Simulation summary

formula  symmetry  system  theory  ionization potential [eV]
La3AgGeS7  P63  (10-10) surface, ending in half a plane of Ag over S, from the bulk band edges  HSE  5.41
L21 Fe₂NbAl  -  (110) surface plane, outermost layer Fe₂NbAl, subsurface Fe₂NbAl, from the bulk band edges  HSE  4.89